| formula | symmetry | system | method | remark | result |
|---|---|---|---|---|---|
| Lu2V3O8 | C2/m | - | PBEsol+DMFT | - | largest screened d-shell local moment in the paramagnetic phase 1.901 μB; maximum short-time (τ = 0) d-shell moment 2.160 μB |
| cesium vanadium sulfide CsVS$_2$ | C2/c, #15 | - | r²SCAN | - | atomic volume 30.4 Å3/atom |
| Li2CrCl4 | C2/c | neutral O interstitial, 28-atom cell | DD-RSH-CAM | not the ground state | theoretical highest occupied to lowest unoccupied eigenvalue gap 4.772 eV; net μ$_{spin}$ per cell 14 μB; largest local magnetic moment (spin contribution) 3.666 μB |
| Fe5Ni6Ge | Immm | - | HSE | - | DOS near E$_F$ (about ±0.4 eV) 0.278 states/eV per atom; near-E$_F$ spin polarization -18.87 % |
| Rh$_3$Co$_4$ intermetallic | R3m, #160 | (11$\bar{2}$0)-oriented surface, film thickness 3.9 Å | GGA-PBEsol | - | WF 4.46 eV |
| WRh$_3$ intermetallic | P6$_3$/mmc, #194 | Zn substitutional on Rh, on 1 of 18 sublattice sites | BEEF-vdW | - | substitution energy 0.51 eV |
| rubidium barium tantalum oxide RbBa$_2$TaO$_5$ | Immm, #71 | (100)-oriented surface, film thickness 8.1 Å | HSE | - | average nearest-neighbor distance ⟨d$_{NN}$⟩ 2.207 Å; z$_{max}$ − z$_{min}$ of the slab's atomic positions 6.646 Å; minimum atomic pair distance r$_{min}$ 1.854 Å |
| francium cesium copper bromide Fr$_3$CsCuBr$_3$ | Amm2, #38 | - | r²SCAN | - | modulus of rigidity (Hill average) 4.54 GPa; VRH Young's modulus 11.84 GPa; enthalpy of mixing ΔH$_{mix}$ from the Cmmm end members Fr$_4$CuBr$_3$ and Cs$_4$CuBr$_3$ 0.879 meV/atom; ν$_H$ 0.304; longitudinal wave velocity of the polycrystalline aggregate 1.900 km s⁻¹; aggregate shear-wave velocity V$_S$ 1.008 km s⁻¹ |
| La$_2$Pd$_2$Cu intermetallic | Immm, #71 | (100)-oriented surface, film thickness 6.8 Å | r²SCAN | - | surface energy 1.10 J/m2 |
| HfPtAl intermetallic | P$\bar{6}$2c, #190 | - | r²SCAN | - | DOS near E$_F$ (about ±0.4 eV) 0.363 states/eV per atom |
| Ti$_2$Nb$_2$CN$_3$ | P4mm, #99 | - | HSE | - | DOS near E$_F$ (about ±0.4 eV) 0.352 states/eV per atom |
| calcium cobalt phosphide CaCo$_2$P$_2$ | - | (100) slab, around 8 Å in thickness, indices relative to the ordered structure's axes, outermost Ca exchanged for Sr | GGA-PBEsol | - | DOS near E$_F$ (about ±0.2 eV) 0.803 states/eV per atom |
| ordered Hf$_{0.5}$Zr$_{1.5}$N | Cmmm, #65 | Sn substitutional on Hf, on 1 of 4 sublattice sites | HSE | - | DOS near E$_F$ (about ±0.4 eV) 0.343 states/eV per atom |
| ZrRhCuIn | - | (110) film, about 9 Å thick | vdW-DF-cx | - | WF 4.10 eV |
| ordered Ga$_{0.25}$Al$_{0.75}$As$_{0.5}$Sb$_{0.5}$ | P$\bar{4}$m2, #115 | Zn substitutional on Ga, on 1 of 4 sublattice sites | PET-OMat-S+D3(BJ) (machine-learned potential) | - | substitution energy 0.46 eV |
| Sc$_4$C$_2$SbTe | P$\bar{6}$m2, #187 | (11$\bar{2}$0)-oriented surface, film thickness 5.2 Å | GGA-PBEsol | - | surface energy 1.51 J/m2 |